Simulation summary

amorphous Si3N4 surface with 4.3 NH2 nm⁻² and 4.3 NH nm⁻², reaction N-H* + HfI4 → N-HfI3* + HI at a full inhibitor layer of butanal (bound by butanal → C4H8O*; 0.9 per nm²), 1.16 nm² cell
functional: r2SCAN+rVV10
remark: one patch of a glass that a learned potential made; the slab has a lower form
Hf–N distance between the reacting atoms in the transition state: 2.14 Å
shorter reacting N-H distance at the transition state: 1.27 Å
longer reacting N–H bond distance at the saddle point: 2.97 Å
Hf–I distance between the reacting atoms in the transition state: 6.22 Å
H–I distance between the reacting atoms in the transition state: 4.11 Å

pristine Ru(0001), reaction HfCp(NMe2)3 → Hf(C5H5)(NMe2)2* + NMe2* (HfCp(NMe2)3 = (cyclopentadienyl)tris(dimethylamido)hafnium) at a full inhibitor layer of aniline (bound by aniline → C6H6N* + ½ H2; 1.9 per nm²), 1.57 nm² cell
functional: r2SCAN+rVV10
remark: an unconfirmed saddle
Hf–N distance between the reacting atoms in the transition state: 3.27 Å
N–Ru distance between the reacting atoms in the transition state: 2.83 Å

pristine W(110), reaction [C5H14NSi]* + HfCp(OMe)3 → OMe* + [C5H14NSi]Hf(C5H5)(OMe)2* (HfCp(OMe)3 = (cyclopentadienyl)trimethoxohafnium) at a full inhibitor layer of (dimethylamino)trimethylsilane (bound by SiMe3(NMe2) → SiC5H14N* + ½ H2; 2.0 per nm²), 1.48 nm² cell
functional: r2SCAN+rVV10
Hf–N distance between the reacting atoms in the transition state: 2.42 Å
Hf–O distance between the reacting atoms in the transition state: 2.61 Å
O–W distance between the reacting atoms in the transition state: 2.24 Å

pristine Cu(111), reaction Hf(NMe2)4 → Hf(NMe2)3* + NMe2* (Hf(NMe2)4 = tetrakis(dimethylamido)hafnium) at a full inhibitor layer of acetic acid (bound by AcOH → C2H3O2* + ½ H2; 6.7 per nm²), less one molecule per cell,, 1.48 nm² cell
functional: r2SCAN+rVV10
remark: the inhibitors move aside, over an unknown barrier
Hf–N distance between the reacting atoms in the transition state: 2.94 Å
Hf–Cu distance between the reacting atoms in the transition state: 3.02 Å
N–Cu distance between the reacting atoms in the transition state: 2.28 Å